PBE+U run on Ca₆MnN₅ (P6₃/mcm), in the ferromagnetic phase finished: net moment = 0.17 μB/atom
LAK run on ScBiFe₂O₆ (R3), collinear AFM, moments changing sign from one (0001) plane to the next finished: net moment = 0.00 μB/atom
DFT-PBE run on Cd₂MnZnTe₄ (Cm) finished: net moment = 0.62 μB/atom
DFT-PBEsol run on Ce₂NAs (P3m1) finished: net moment = 0.50 μB/atom